Simulation summary

According to RPBE, a S_Ru substitutional defect at the Σ9 (221)[1-10] symmetric tilt GB in RuAl (CsCl type) (1 solute atom per 0.80 nm²) (remark: not checked against measurements; the solute relaxes over 1 Å off that site) has an energy of the solute at its most stable segregation site minus that on a substitutional site in bulk RuAl of -1.67 eV.